With PBEsol ΔSCF on r2SCAN+rVV10 geometries, we obtain for a surface Mo atom (bonded to H, O and 10 Mo; 1.1 Å below the adsorbate-free surface's top heavy atom) beside intact adsorbed SiH3(NMe2) on (110) surface of molybdenum with a 2×1 superstructure of oxygen in threefold hollows at half-monolayer coverage (areal coverage of 0.89 per square nanometer) (remark: its lab check passed, but had no case like this; at best metastable, as a reacted form is lower) a Mo 3d5/2 binding energy (referenced to the Fermi level, calibrated to one measured line) of 227.99 eV and a ΔEB(Mo 3d5/2) relative to the substrate line of 0.09 eV.